Calculated properties

Calculations on Sr₂Ca₆IrPt (Fm-3m) with r2SCAN meta-GGA yield a plasma energy of 3.28 eV, an rms electron group velocity at E_F of 4.75 ×10⁵ m/s and a product of electrical resistivity ρ and carrier mean free path λ of 22.7 ×10⁻¹⁶ Ω m².